Calculated properties

SevenNet-l3i5 (machine-learned potential) gives In3Mn2Y3 in P-62m, no. 189 (remark: doubtful: it relaxed to a cell whose proportions differ from the given one's by over 8%) a VRH shear modulus G of 18.56 GPa, a VRH-averaged elastic modulus E of 50.02 GPa, a stiffness matrix element C11 of 83.48 GPa, a stiffness matrix element C12 of 39.34 GPa, a stiffness matrix element C13 of 49.73 GPa and a stiffness matrix element C33 of 55.41 GPa.

DFT (LDA) gives Si in Pm-3m (started as R-3m) a DOS within ~0.4 eV of E_F of 0.436 states/eV per atom and an energy relative to the Pm-3m phase of 3.49 meV per atom.

DFT-r2SCAN predicts that TaBa2O4 in I4/mmm, no. 139 (+1.6% uniaxial deformation along [001]) has an average transverse strain of -0.352 %.

MACE-MPA-0 (machine-learned potential) predicts that Ga4BAs4Sb in R3m has a cell volume per atom of 22.8 Å³ per atom.

DFT-r2SCAN gives RbMnSe2 in C2/c a DOS within ~0.4 eV of E_F of 0.504 states/eV per atom and a largest on-site spin moment of 3.360 Bohr magnetons.

EAM (force field) gives Al5W2Ti in P4/mmm, no. 123 (+0.5% uniaxial deformation along [110]) a cell volume per atom of 17.1 Å³ per atom.

DFT-PBEsol gives Y6As5S in C2/m, no. 12 (+1% biaxial strain parallel to (001)) a calculated band gap E_g of 0.00 eV.

N12-SX gives AlGeTe3 in P-31m, no. 162 a calculated band gap E_g of 1.71 eV.

PET-OMat-S (machine-learned potential) predicts that Fe3NiO6 in Cmmm, no. 65 has a cell volume per atom of 10.8 Å³ per atom.

DFT-r2SCAN gives TaP2 (tantalum diphosphide) in P6/mmm, no. 191 a density of 9.197 g/cm3, an avg. NN distance r_NN of 2.537 Å, a unit cell dimension a of 4.155 Å, a lattice parameter c of 2.933 Å and a mean distance d_avg of the 3 nearest atoms from the P site of 2.399 Å. In experiments on TaP2 (NbAs2 type, C2/m), the density is 8.41 g/cm³.

r2SCAN+rVV10 gives CoBaC2O6 in R-3m, no. 166 (AFM, alternating (10-11) planes) a magnetization M of 0.00 μB per atom.

HSE06+D3 gives ZrHfSeO5 in Pm, no. 6 (-1.5% uniaxial deformation along [010]) a calculated minimum direct energy gap of 1.788 eV, an energy relative to the unstrained structure of 2.928 meV per atom and a uniaxial stress (+ tensile, − compressive) of -4.604 GPa.